compound & symmetry & system & method & result & expt. \\
\hline
K2BaSiTe4 & No. 121 & - & r²SCAN+rVV10 & D_calc 4.37 g cm⁻³; ΔE vs. competing phases 23 meV/atom; energy of cohesion 3.46 eV/atom & - \\
forsterite (Mg2SiO4) & No. 62 & - & r2SCAN & D_calc 3.25 g cm⁻³; ΔE vs. competing phases -27 meV/atom; energy of cohesion 5.85 eV/atom & density = 3.21 g/cm³ (orthorhombic, 298 K) \\
Hf4Ta2TlB8Bi & No. 44 & - & PBEsol & D_calc 12.37 g cm⁻³; ΔE vs. competing phases 86 meV/atom; D(EF) 0.26 per eV per atom & - \\
Mo8RuZn & No. 12 & - & r2SCAN & D_calc 10.13 g cm⁻³; ΔE vs. competing phases 68 meV/atom; energy of cohesion 5.25 eV/atom; D(EF) 0.59 per eV per atom & - \\
CoSbS3 & No. 148 & - & r2SCAN & D_calc 4.27 g cm⁻³; ΔE vs. competing phases 91 meV/atom; energy of cohesion 3.55 eV/atom & - \\
Ba2Fe2GeO7 & No. 4 & - & r²SCAN+U & D_calc 4.83 g cm⁻³; ΔE vs. competing phases 1 meV/atom & - \\
MgAl2SiSb4 & No. 82 & - & r²SCAN+rVV10 & D_calc 4.17 g cm⁻³; ΔE vs. competing phases 83 meV/atom; energy of cohesion 3.30 eV/atom & - \\
Sc4ZrN4 & No. 166 & - & r2SCAN & D_calc 4.62 g cm⁻³; energy of cohesion 6.45 eV/atom; D(EF) 0.379 per eV per atom & - \\
NaZrAl4Si & P4/nmm & no spin & r²SCAN+rVV10 & D_calc 3.20 g cm⁻³; energy of cohesion 4.10 eV/atom; D(EF) 0.296 per eV per atom & - \\
Pt2AsP3 & No. 148 & - & r²SCAN+rVV10 & D_calc 9.57 g cm⁻³; ΔE vs. competing phases 31 meV/atom; energy of cohesion 5.04 eV/atom & - \\
YNi4In & Cmmm & - & r2SCAN & D_calc 8.09 g cm⁻³; ΔE vs. competing phases 54 meV/atom; energy of cohesion 4.50 eV/atom; D(EF) 0.63 per eV per atom & - \\
Ca7Mg2Te4Se5 & No. 164 & - & r2SCAN & D_calc 4.14 g cm⁻³; ΔE vs. competing phases 33 meV/atom; energy of cohesion 4.14 eV/atom & - \\
Sc5Ti4N7 & No. 164 & - & r2SCAN & D_calc 4.50 g cm⁻³; ΔE vs. competing phases 71 meV/atom; energy of cohesion 6.36 eV/atom; D(EF) 0.25 per eV per atom & - \\
NaLi3TiO4 & I41/a & - & r²SCAN+rVV10 & D_calc 2.64 g cm⁻³; ΔE vs. competing phases 3 meV/atom; energy of cohesion 5.02 eV/atom & - \\
Hf4AuH3 & P-4m2 & - & r2SCAN & D_calc 13.43 g cm⁻³; ΔE vs. competing phases 60 meV/atom; energy of cohesion 4.96 eV/atom; D(EF) 0.40 per eV per atom & - \\
ThAl3 & No. 194 & - & r2SCAN & D_calc 6.12 g cm⁻³; ΔE vs. competing phases -36 meV/atom; energy of cohesion 4.61 eV/atom; D(EF) 0.55 per eV per atom & density = 6.141 g/cm³ (X-ray density) \\